First-principles data

Formula	System	Functional	Remark	Result
In-Ga-Zn oxide (amorphous, 5:1:3 metal atomic ratio)	O atom (bonded to 2 In and 2 Zn; 3.21 Å from the defect) at an O vacancy holding two H (charge 0; as two H on metals; the missing O was bonded to 3 In and 1 Zn; nearest metals In at 1.9 Å, In at 2.5 Å, In at 2.5 Å, Zn at 2.6 Å and In at 3.6 Å)	DFT-r2SCAN	not checked against measurements; a learned potential made the glass; with the core hole its sign may differ	O 1s XPS binding energy shift (initial-state approximation) referenced to the mean of all O sites in the defect-free film 0.31 eV; defect-induced initial-state shift in the O 1s binding energy of the same atom -0.01 eV
the gas-phase reaction PH2I → PH + HI	-	transition-state theory on ωB97M-V//PBE0-D3(BJ)	not checked against measurements; spin-contaminated; the products need a change of spin	common logarithm of the unimolecular rate coefficient in the high-pressure limit (s⁻¹), 200 °C -15.9; common logarithm of the unimolecular rate coefficient in the high-pressure limit (s⁻¹), 300 °C -10.5; common logarithm of the unimolecular rate coefficient in the high-pressure limit (s⁻¹), 400 °C -6.6
uncovered (110) face of tungsten	surface W atom (bonded to 10 W, and to C and Ru of the adsorbate; level with the adsorbate-free surface's top heavy atom) beside intact adsorbed RuCp2, adsorption density 0.88 nm⁻²	PBEsol ΔSCF on r2SCAN+rVV10 geometries	its lab check passed, but had no case like this; partly dissociated, with a bond stretched by over 18%	EB(W 4f7/2) (EF = 0, calibrated to one experimental line) 31.33 eV; W 4f7/2 binding energy shift relative to the substrate peak -0.06 eV
the reaction Ti(N(CH3)2)2Cl2* → Ti(N(CH3)2)2Cl* + Cl* on Si-terminated C54-TiSi2(111)	-	RPBE//rev-vdW-DF2	this method puts whole depositions too far uphill	reaction energy relative to isolated adsorbed species, without coadsorbate interactions 0.30 eV